## NbC (Fm-3m), Cu migration by the vacancy mechanism, on Nb's site, paired with a vacancy of Nb
r²SCAN results
remark: not checked against measurements; activation energies built on it missed their lab check
activation energy for migration in three dimensions: 3.73 eV
maximum saddle-point energy of the dopant-moving jumps, with the lowest dopant–vacancy pair as zero: 0.22 eV

## WC (tungsten carbide) (No. 187), nickel diffusing interstitially
optB86b-vdW on r2SCAN geometries results
remark: not checked against measurements
migration barrier within the (001) plane: 3.70 eV
upper-bound activation energy for migration in three dimensions: 5.40 eV
formation energy of the highest transition state for Ni migration, referenced to bulk Ni: 9.14 eV

## zincblende SiGe, zinc diffusing interstitially, an ordered alloy, path: the lowest for long-range travel, charge +2
HSE06 results
remark: not checked against measurements
E_mig: 0.38 eV

## the Cu vacancy on Al-terminated C2/m CuAl(11-1), top atoms shifted to the lowest form found in the cut's own cell, cell with β = 125°
RPBE results
remark: the same calculation in r2SCAN missed its lab check on pure metals' adatoms; its lowest form is Al vacancy plus Al on Cu's site; a lower path may exist; this form of the face wouldn't be stable in equilibrium
migration barrier along [1-10]: 1.20 eV
transition-state energy relative to the unreconstructed defect for migration along [1-10]: 0.67 eV
migration energy barrier transverse to [1-10]: 1.69 eV
saddle-point energy for hopping across [1-10], referenced to the unreconstructed defect: 1.16 eV

## Cu (copper) (No. 225), iron diffusing by the vacancy mechanism, on the Cu sublattice, in a pair with one Cu vacancy
r²SCAN results
remark: not checked against measurements
activation energy for migration in three dimensions: 0.79 eV
maximum saddle-point energy of the dopant-moving jumps, with the lowest dopant–vacancy pair as zero: 0.78 eV
solute–vacancy binding enthalpy at 0 K (positive when the pair is bound): 0.01 eV

## WSi2 (tungsten disilicide) (No. 139), tungsten diffusion via vacancies, native-atom diffusion, not impurity diffusion
PBEsol on r2SCAN geometries results
remark: not checked against measurements; a structure wasn't relaxed in its final electronic state; activation energies built on it missed their lab check
migration barrier within the (001) plane: 7.01 eV
upper-bound activation energy for migration in three dimensions: 9.98 eV

## corundum (aluminum oxide), zirconium diffusing interstitially, path: the lowest for long-range travel along one line, charge +2
HSE06 results
remark: not checked against measurements
E_mig: 2.79 eV

## W_ad on bcc-W(321), surface reconstruction not considered
PBEsol results
remark: the same calculation in r2SCAN missed its lab check
migration barrier along [-111]: 0.94 eV
overall activation energy of [-111]-direction diffusion (formation and migration combined): 1.74 eV

## YSi (yttrium monosilicide) (No. 63), vacancy on the yttrium sublattice
RPBE results
remark: the same calculation in r2SCAN missed its lab check on diffusion in compounds; a lower path may exist
E_m along b: 2.47 eV
Q_b (formation plus migration), stoichiometric composition at 300 °C: 4.39 eV

## C (Fd-3m), Ag migration by the interstitial mechanism, path: the lowest for long-range travel, charge 0
HSE06 results
remark: a change of spin could lower the barrier
E_mig: 6.09 eV

## wurtzite gallium(III) nitride, migration of the Ca_Ga–V_Ga pair, path: the lowest for long-range travel within one plane, charge -4
PBEsol results
remark: the pair may not be bound; not checked against measurements
E_mig: 2.01 eV

## Ni vacancy on the Si-terminated (011) surface of MnP-type NiSi, bulk-truncated surface, most stable termination
RPBE results
remark: the same calculation in r2SCAN missed its lab check on pure metals' adatoms; a lower path may exist; may not be converged with the cell's size
migration energy barrier transverse to [100]: 1.00 eV
activation energy for diffusion perpendicular to [100] (formation + migration), stoichiometric crystal at 300 °C: 1.72 eV

## diamond cubic silicon, titanium diffusing interstitially, path: the lowest for long-range travel, charge 0
HSE06 results
remark: an unconfirmed saddle
E_mig: 1.76 eV

## TaC (Fm-3m), Ni migration by the vacancy mechanism, on Ta's site, paired with a vacancy of Ta
optB86b-vdW on r2SCAN geometries results
remark: not checked against measurements; a lower path may be missing; activation energies built on it missed their lab check
activation energy for migration in three dimensions: 3.85 eV
maximum saddle-point energy of the dopant-moving jumps, with the lowest dopant–vacancy pair as zero: 0.50 eV

## LiAl (lithium aluminide) (No. 227), lithium–aluminum divacancy
r²SCAN results
remark: this method missed its lab check on diffusion in compounds; its lowest form is 2 × Li vacancy plus Li on Al's site; a lower path may exist
E_mig: 1.33 eV
migration barrier relative to the lowest metastable state along the path: 1.08 eV
transition-state energy referenced to the unreconstructed defect: 0.93 eV

## Al vacancy on the Sc-terminated (111) surface of CsCl-type ScAl, bulk-truncated surface, most stable termination
PBEsol results
remark: the same calculation in r2SCAN missed its lab check on pure metals' adatoms; this ideal face wouldn't be stable in equilibrium
energy barrier to migration: 1.56 eV
Arrhenius activation energy for diffusion (formation + migration), stoichiometric material at 300 °C: 2.67 eV